| formula | space group | functional | states at the Fermi level [per eV per atom] |
|---|---|---|---|
| NbNi9As2 | P4/mmm | r2SCAN | 0.47 |